Formula & Space group & System & Theory & Computed smallest direct gap [eV] & experiment \\
\hline
hexagonal GaN & - & - & PW91 & 1.729 & band gap 3.36 eV (300 K, direct) \\
ordered ScIn$_{0.5}$Al$_{0.5}$O$_{3}$ & R3, No. 146 & +2% biaxial strain in the (0001) plane & HSE03 & 4.397 & - \\